DFT results

At the HSEsol level, the (100) surface of V4Pd (Fmmm) (9.2 Å film) shows a density of states within about 0.2 eV of the Fermi energy of 0.774 states/eV per atom. At the PBEsol level, InSn3 (P-6m2) shows a density of states within about 0.2 eV of the Fermi energy of 0.488 states/eV per atom and an average v$_F$ of 10.60 10⁵ m/s. At the rMS-RPBEl level, an ultrathin sheet of ordered TiS$_{0.5}$Te$_{1.5}$ (Pm) (1 ML) shows a density of states within about 0.2 eV of the Fermi energy of 0.329 states/eV per atom. At the rVV10 level, a thin (111)-oriented layer of Ni$_6$Pd$_2$N (≈8-Å-thick layer, indices in the ordered crystal's lattice basis) shows a density of states within about 0.2 eV of the Fermi energy of 1.412 states/eV per atom. According to r2SCAN, Co$_4$MnGe$_6$ (001) (I$\bar{4}$2m) (4.3 Å thin film) has a density of states within about 0.2 eV of the Fermi energy of 0.465 states/eV per atom, a spin polarisation near the Fermi level of -26.88 % and a maximum local spin moment of 4.226 Bohr magnetons. According to PBEsol, the (10-10) surface of PtAl4Si (R-3m) (7.3 Å film) has a density of states within about 0.2 eV of the Fermi energy of 0.385 states/eV per atom. At the SCAN+rVV10 level, the (100) surface of LaPtAuSi2 (P4/nmm) (6.5 Å film) shows a density of states within about 0.2 eV of the Fermi energy of 0.489 states/eV per atom. At the WC level, the (101) surface of Sc5Pd4Al (P4/mmm) (9.7 Å film) shows a density of states within about 0.2 eV of the Fermi energy of 0.800 states/eV per atom. At the TM level, GaMg (100) (Cmcm) (9.8 Å thin film) (remark: doubtful) shows a density of states within about 0.2 eV of the Fermi energy of 0.332 states/eV per atom. At the optB86b-vdW level, an ultrathin sheet of NiSe (R$\bar{3}$m) (N = 3 layers) shows a density of states within about 0.2 eV of the Fermi energy of 0.776 states/eV per atom. According to PBEsol, the (11-20) surface of Ba2PtAl (R3m) (8.9 Å film) has a density of states within about 0.2 eV of the Fermi energy of 0.851 states/eV per atom. At the HSE06 level, a thin (010)-oriented layer of CdPt$_2$Ca$_2$ (thickness ≈ 9 Å) shows a density of states within about 0.2 eV of the Fermi energy of 0.263 states/eV per atom. According to PBEsol, a thin (010)-oriented layer of PdCa$_3$ (roughly 10 Å in thickness, outermost Ca sites occupied by Ba) has a density of states within about 0.2 eV of the Fermi energy of 0.830 states/eV per atom. According to PBEsol, Pd$_2$Te$_3$ (R$\bar{3}$c) has a density of states within about 0.2 eV of the Fermi energy of 0.478 states/eV per atom. According to PBEsol, the (10-10) surface of BaSr (P-3m1) (7.4 Å film) (remark: doubtful) has a density of states within about 0.2 eV of the Fermi energy of 2.123 states/eV per atom. At the r2SCAN level, FeScC$_2$ (100) (P4/nmm) (5.0 Å thin film) shows a density of states within about 0.2 eV of the Fermi energy of 0.410 states/eV per atom, a spin polarisation near the Fermi level of -18.42 % and a maximum local spin moment of 2.877 Bohr magnetons. According to LDA, the (100) surface of TiCoPtGa (I-4m2) (9.6 Å film) has a density of states within about 0.2 eV of the Fermi energy of 0.689 states/eV per atom. At the r2SCAN level, RhLaAsO (100) (P4/nmm) (6.1 Å thin film) shows a density of states within about 0.2 eV of the Fermi energy of 0.430 states/eV per atom. According to PBEsol, InPdLa (10$\bar{1}$0) (P$\bar{6}$2m) (13.1 Å thin film) has a density of states within about 0.2 eV of the Fermi energy of 0.822 states/eV per atom. According to r2SCAN, a thin (110)-oriented layer of Ga$_2$AuPt (≈9-Å-thick layer, indices in the ordered crystal's lattice basis) has a density of states within about 0.2 eV of the Fermi energy of 0.307 states/eV per atom. At the BLYP level, MgSc2Ir (Fm-3m) shows a density of states within about 0.2 eV of the Fermi energy of 0.796 states/eV per atom and an average v$_F$ of 3.108 10⁵ m/s. At the PBEsol level, AlCuAg (010) (P2$_1$/m) (6.6 Å thin film) (remark: doubtful) shows a density of states within about 0.2 eV of the Fermi energy of 0.396 states/eV per atom. According to r²SCAN+rVV10, Zn$_4$CoHf$_5$ (110) (P4/mmm) (4.6 Å thin film) has a density of states within about 0.2 eV of the Fermi energy of 0.983 states/eV per atom. At the MS0 level, Au$_7$Pd$_2$Ca$_3$ (100) (C2/m) (9.0 Å thin film) shows a density of states within about 0.2 eV of the Fermi energy of 0.336 states/eV per atom. According to HSE06, a thin (001)-oriented layer of AuPd$_8$Fe$_2$ (≈12-Å-thick layer, indices in the ordered crystal's lattice basis) (remark: doubtful: the cells may be in different spin or electronic states, so their differences needn't come from the stated change) has a density of states within about 0.2 eV of the Fermi energy of 0.344 states/eV per atom, a spin polarisation near the Fermi level of -43.17 % and a maximum local spin moment of 3.835 Bohr magnetons. According to SG4, Ga$_2$CuPtCa (100) (P4/nmm) (6.4 Å thin film) (remark: doubtful) has a density of states within about 0.2 eV of the Fermi energy of 0.389 states/eV per atom. At the r2SCAN level, Rh$_2$Ta (001) (Cmcm) (5.8 Å thin film) shows a density of states within about 0.2 eV of the Fermi energy of 0.808 states/eV per atom. According to r2SCAN, SnHf$_5$Sb$_2$ (101) (I4/mcm) (12.5 Å thin film) has a density of states within about 0.2 eV of the Fermi energy of 0.705 states/eV per atom. According to HSE06, Al$_4$Pd$_5$Mg (110) (P4/mmm) (4.3 Å thin film) (remark: doubtful) has a density of states within about 0.2 eV of the Fermi energy of 0.352 states/eV per atom. According to HSE06, SnCuBa (110) (C2/m) (12.4 Å thin film) has a density of states within about 0.2 eV of the Fermi energy of 0.458 states/eV per atom. According to optB88-vdW, Cu$_2$Pt (001) (I4$_1$/amd) (22.3 Å thin film) has a density of states within about 0.2 eV of the Fermi energy of 0.464 states/eV per atom. According to PBEsol, a (010) film of BaSr2Ga2Si2 (about 12 Å thick (on the ordered crystal's own axes), with La for the outermost Ba) has a density of states within about 0.2 eV of the Fermi energy of 0.587 states/eV per atom.